At the HSE06 level, Nb4CP2N [P-3m1] (remark: doubtful: it includes the strain energy of another functional's geometry) shows a formation enthalpy of -0.96 eV atom⁻¹.